Simulation summary

1. CdSb2 (I4122): r2SCAN+rVV10 electron mass (in the ab plane) 0.21 m_e, electron mass (along c) 0.088 m_e
2. HoOsB4 (holmium osmium boride) (No. 55): r2SCAN meta-GGA resistivity times mean free path along worst axis 35.2 ×10⁻¹⁶ Ω m²
3. Ba2RuIrSi2 (barium ruthenium iridium silicide) (No. 115), 193Ir Mössbauer parameters: r2SCAN+rVV10 isomer shift against Ir metal (Ir) 0.22 mm/s
4. ZrAuZn intermetallic (No. 194): r2SCAN meta-GGA bulk modulus 133 GPa
5. Mo3N2 (R-3m): r2SCAN meta-GGA colour CIELAB (L*) 76, colour CIELAB (a*) -1, colour CIELAB (b*) 2, colour CIELAB (C*) 3
6. BiAs3Se6 (P21/m): r2SCAN+rVV10 distance to the next valence band 0.21 eV
7. LaYCu2 (Amm2): r2SCAN meta-GGA shear modulus 13.8 GPa, Young's modulus 38.4 GPa, Poisson ratio 0.39, density 6.33 g/cm³, hydrostatic bulk modulus 59.2 GPa, universal anisotropy index 2.8
8. La3CuSiS7 (P63): r2SCAN meta-GGA mean Bader basin volume (La) 20.8 Å³, mean Bader basin volume (Cu) 13.2 Å³, mean Bader basin volume (Si) 5.5 Å³, mean Bader basin volume (S) 27.3 Å³